Computed values

RPBE gives Sn3Ge3Se3TeS2 (space group Amm2) (remark: doubtful: it includes the strain energy of another functional's geometry) an alloy formation enthalpy from the Amm2 parent compounds SnGeSeTe and SnGeSeS of 6.659 meV per atom.